Calculated properties

Calculations on Ce_Y in Mo3Y2O12 in #32 (4c site (0.01, 0.19, 0)) with r2SCAN with HSE06 band edges yield a transition level above valence band (+1/0) of 2.70 eV and a transition level below conduction band (+1/0) of 2.33 eV. Calculations on a random solid solution of Ni0.333Ca0.667Nb2O6 in #60 with r2SCAN+U yield a mixing energy of 14.4 meV/atom, an interaction parameter of 0.581 eV per shared site, a net spin moment of 0.07 μB/atom, a density of 4.97 g/cm³ and a volume above Vegard's law of 0.7 %. With DFT-r2SCAN, we obtain for the (0001) surface of NdAu3Al7 in R-3c (ending in half a plane of Nd over 3 Al) an outer atoms move out from slab middle (Nd) of -0.09 Å. With DFT-r2SCAN, we obtain for a Hf_Al-Mg_Al pair in theta-Al2O3 a transition level above valence band (0/-1) of 5.26 eV and a transition level above valence band (-1/-2) of 5.39 eV. Calculations on Al on Sn's site in stannite Cu2CdSnSe4 in I-42m (in the growth that favours it most) with r2SCAN with HSE06 band edges yield a formation energy with Fermi level in mid gap of 0.41 eV. Calculations on C5H6O6U (1 0 -1) in #14 (half a layer of O termination above H (out of HCO2), O (out of UH2C3O2), half a layer of H, UH2C3O (out of UH2C3O2), CO, CO2 (out of HCO2), H, half a layer of O and H, from the bulk band edges) with r2SCAN+rVV10 yield an electron affinity of 5.01 eV. Calculations on In_i in In2Mg2Se5 in #164 with DFT-HSE06 yield a transition level above valence band (+3/+1) of 1.02 eV, a transition level below conduction band (+3/+1) of 0.43 eV, a transition level above valence band (+1/0) of 1.43 eV and a transition level below conduction band (+1/0) of 0.01 eV. With DFT-r2SCAN, we obtain for the (101) surface of ErZn2 in Imma (ending in 2 Zn over Er) an outer atoms move out from slab middle (Zn) of -0.03 Å. Calculations on V_O in Mg2GeO4 in #62 (Wyckoff position 8d at (0.16, 0.52, 0.27), chemical potential limit that minimizes the defect formation energy) with r2SCAN with HSE06 band edges (remark: further charges may be stable) yield a formation energy with Fermi level at valence band top (charge +2) of -3.51 eV, a formation energy with Fermi level at valence band top (charge +1) of -0.95 eV and a formation energy with Fermi level at valence band top (charge 0) of 1.49 eV. With r2SCAN with HSE06 band edges, we obtain for W_Ta in trirutile Ta2MgO6 a unpaired electrons (charge +1) of 0.00, a unpaired electrons (charge 0) of 1, a unpaired electrons (charge -1) of 0.00 and a unpaired electrons (charge -2) of 1. With r2SCAN+rVV10, we obtain for Ge2Te3 (10-10) in #162 (2 Te termination above Ge) an outer atoms move out from slab middle (Te) of 0.33 Å. With r2SCAN with HSE06 band edges, we obtain for N_S in Zn3Se2S in #9 (in the growth limit that most favours this defect) a formation energy with Fermi level at valence band top (charge +1) of 3.43 eV, a formation energy with Fermi level at valence band top (charge 0) of 2.75 eV and a formation energy with Fermi level at valence band top (charge -1) of 2.83 eV.